[BEEF-vdW] SrVP2O8 in C2/m, neutral Sr vacancy, 48-atom cell, from the pure elements (remark: doubtful: it includes the strain energy of another functional's geometry): formation enthalpy = 8.2 eV
[r2SCAN] Cd2SSe in Pmm2, No. 25, neutral Va_Se (site 2 of 2), 24-site supercell, all Δμ = 0 relative to the elemental phases (remark: doubtful: it includes the strain energy of another functional's geometry): formation enthalpy = 3.0 eV
[rev-vdW-DF2] Y5Rh2Pt in Fmmm, No. 69, neutral Va_Rh, 32-site supercell, all Δμ = 0 relative to the elemental phases (remark: doubtful: it includes the strain energy of another functional's geometry): formation enthalpy = 2.5 eV
[PBEsol] Zr6GeSb2 in P31m, No. 157, neutral Zr_Sb, 27-site supercell, all Δμ = 0 relative to the elemental phases: formation enthalpy = 3.7 eV
[r2SCAN+SOC] Sr2PtZn3Ge4 in P-4m2, No. 115, neutral Pt_Ge (site 1 of 3), 30-site supercell, all Δμ = 0 relative to the elemental phases (remark: doubtful: it includes the strain energy of another functional's geometry): formation enthalpy = -0.8 eV
[PBEsol] ZrV4W in F-43m, No. 216, neutral Zr_W, 24-site supercell, all Δμ = 0 relative to the elemental phases: formation enthalpy = 0.4 eV
[r2SCAN+SOC] ZrTiN2 in I41/amd, No. 141, neutral Va_N, 32-site supercell, all Δμ = 0 relative to the elemental phases: formation enthalpy = 3.3 eV
[PBEsol] ScW2Fe9 in R-3m, No. 166, neutral Va_W, 36-site supercell, all Δμ = 0 relative to the elemental phases: formation enthalpy = 3.4 eV
[SevenNet-l3i5 (machine-learned potential)] HfZrMnFe in F-43m, No. 216, neutral Va_Zr, 32-site supercell, all Δμ = 0 relative to the elemental phases: formation enthalpy = 3.3 eV
[HSE06] Sn7Si5 in Pm, neutral Sn-on-Si antisite (site 4 of 5), 24-atom cell, Si-rich (remark: doubtful: it includes the strain energy of another functional's geometry): formation enthalpy = -0.4 eV
[r2SCAN] GaBNP in Pmc21, No. 26, neutral Va_P, 32-site supercell, all Δμ = 0 relative to the elemental phases: formation enthalpy = 3.2 eV
[PBEsol] Cd4Hg2Se5Te in P3m1, No. 156, neutral H_i, 48-site supercell, all Δμ = 0 relative to the elemental phases: formation enthalpy = 1.2 eV